Calculated properties

r²SCAN+rVV10 shifted to the HSE06 gap gives Hg2Cr2O8·H2O (C2/c) a n (E ∥ b, λ = 589 nm) of 2.22, a refractive index at 589 nm at 7° to the c axis of 2.22 and a refractive index at 589 nm nearly normal to the bc plane of 2.34.

r²SCAN+rVV10 shifted to the HSE06 gap predicts that Ba3InSe4Br (I4/mcm) has a n(E ⊥ c) at 589 nm of 2.40 and a refractive index nc at 589 nm of 2.47.

r²SCAN+U shifted to the HSE06 gap gives KCrF3 (P4/mmm) a n(E ⊥ c) at 589 nm of 1.49 and a refractive index nc at 589 nm of 1.51.

r²SCAN shifted to the HSE06 gap gives SnZnAsP (R3m) a n(E ⊥ c) at 589 nm of 3.71 and a refractive index nc at 589 nm of 4.63.

r²SCAN+U shifted to the HSE06 gap gives K4U3O10 (Cmmm) a real part of the refractive index for E ∥ a at 589 nm of 1.98, a n (E ∥ b, λ = 589 nm) of 2.00 and a refractive index nc at 589 nm of 1.98.

r²SCAN+U shifted to the HSE06 gap predicts that CrMnF4 (P21/c) has a refractive index at 589 nm in a direction 29° from the a axis of 1.53, a n (E ∥ b, λ = 589 nm) of 1.53 and a refractive index at 589 nm at 48° to the c axis of 1.55.

r²SCAN shifted to the HSE06 gap predicts that CoCaOS (P63mc) has a n(E ⊥ c) at 589 nm of 2.33 and a refractive index nc at 589 nm of 2.11.

r²SCAN+rVV10 shifted to the HSE06 gap predicts that PdTlLi2Br6 (P-1) has a refractive index at 589 nm in a direction 21° from the a axis of 2.64, a refractive index for 589 nm light polarised at an angle of 34° to the b-axis of 2.86 and a refractive index at 589 nm at 34° to the c axis of 3.45.

r²SCAN shifted to the HSE06 gap predicts that Sc2Lu4C3S3 (C2/c) has a real part of the refractive index for E ∥ a at 589 nm of 3.28, a n (E ∥ b, λ = 589 nm) of 3.29 and a RI (λ = 589 nm, ⊥ ab plane) of 3.64.

r²SCAN shifted to the HSE06 gap gives FrLiSO3·2H2O (Cm) a refractive index at 589 nm at 33° to the c axis of 1.59, a refractive index at 589 nm in a direction 14° from the a axis of 1.62 and a n (E ∥ b, λ = 589 nm) of 1.62.

r²SCAN+rVV10 shifted to the HSE06 gap gives SiTe2 (P21/c) a refractive index at 589 nm nearly normal to the bc plane of 3.54, a n (E ∥ b, λ = 589 nm) of 3.54 and a refractive index at 589 nm at 6° to the c axis of 3.67.

r²SCAN+rVV10 shifted to the HSE06 gap gives AgBaSb (R3m) a n(E ⊥ c) at 589 nm of 3.70 and a refractive index nc at 589 nm of 4.12.

r²SCAN shifted to the HSE06 gap predicts that PdAg3F7 (Cm) has a refractive index at 589 nm at 13° to the c axis of 2.75, a n (E ∥ b, λ = 589 nm) of 2.76 and a refractive index at 589 nm in a direction 41° from the a axis of 4.67.

r²SCAN shifted to the HSE06 gap predicts that AuGeP (C2) has a refractive index at 589 nm in a direction 44° from the a axis of 4.55, a n (E ∥ b, λ = 589 nm) of 5.14 and a refractive index at 589 nm at 15° to the c axis of 5.63.

r²SCAN shifted to the HSE06 gap predicts that Al2CuNaSe4 (I-42m) has a n(E ⊥ c) at 589 nm of 2.43 and a refractive index nc at 589 nm of 2.49.

r²SCAN shifted to the HSE06 gap gives matlockite-type samarium oxide chloride a n(E ⊥ c) at 589 nm of 2.03 and a refractive index nc at 589 nm of 1.99.